compound; space group; functional; result
Cd3PCl3; P-3m1; r2SCAN+rVV10; "mean Bader basin volume (Cd) 20.3 Å³; mean Bader basin volume (P) 26.7 Å³; mean Bader basin volume (Cl) 29.2 Å³"
LaNi₃Cu; #74; DFT (r2SCAN); "mean Bader basin volume (La) 21.5 Å³; mean Bader basin volume (Ni) 14.5 Å³; mean Bader basin volume (Cu) 15.3 Å³"
MgPSeS₂; #12; r2SCAN+rVV10; "mean Bader basin volume (Mg) 5.9 Å³; mean Bader basin volume (P) 12.0 Å³; mean Bader basin volume (Se) 32.4 Å³; mean Bader basin volume (S) 30.2 Å³"
BaLaInSe₄; #11; r2SCAN+rVV10; "mean Bader basin volume (Ba) 28.1 Å³; mean Bader basin volume (La) 22.7 Å³; mean Bader basin volume (In) 18.8 Å³; mean Bader basin volume (Se) 35.9 Å³"
Sr₂PdCu₃Ge₄; #115; DFT (r2SCAN); "mean Bader basin volume (Sr) 17.9 Å³; mean Bader basin volume (Pd) 20.6 Å³; mean Bader basin volume (Cu) 16.1 Å³; mean Bader basin volume (Ge) 20.8 Å³"
C₁₂H₂AgBr₂N₄; #2; r2SCAN+rVV10; "mean Bader basin volume (Ag) 18.8 Å³; mean Bader basin volume (C) 9.4 Å³; mean Bader basin volume (N) 18.7 Å³; mean Bader basin volume (H) 5.4 Å³; mean Bader basin volume (Br) 30.2 Å³"
Rb₂Hf(PO₄)₂; #147; DFT (r2SCAN); "mean Bader basin volume (Rb) 26.6 Å³; mean Bader basin volume (Hf) 9.9 Å³; mean Bader basin volume (P) 2.7 Å³; mean Bader basin volume (O) 17.0 Å³"
NaPbLaCl₆; #163; r2SCAN+rVV10; "mean Bader basin volume (Na) 8.9 Å³; mean Bader basin volume (Pb) 24.5 Å³; mean Bader basin volume (La) 20.9 Å³; mean Bader basin volume (Cl) 35.0 Å³"
TlCaTaS₄; #11; r2SCAN+rVV10; "mean Bader basin volume (Tl) 31.2 Å³; mean Bader basin volume (Ca) 14.0 Å³; mean Bader basin volume (Ta) 13.9 Å³; mean Bader basin volume (S) 32.2 Å³"
Sc₃AgIn₂; #123; DFT (r2SCAN); "mean Bader basin volume (Sc) 13.1 Å³; mean Bader basin volume (Ag) 27.1 Å³; mean Bader basin volume (In) 31.5 Å³"
Mn₆Rh₅Pt; #71; DFT (r2SCAN); "mean Bader basin volume (Mn) 10.4 Å³; mean Bader basin volume (Rh) 17.6 Å³; mean Bader basin volume (Pt) 19.9 Å³"
Li₂CaUF₈; #82; r2SCAN+U; "mean Bader basin volume (Li) 3.1 Å³; mean Bader basin volume (Ca) 11.2 Å³; mean Bader basin volume (U) 15.6 Å³; mean Bader basin volume (F) 14.6 Å³"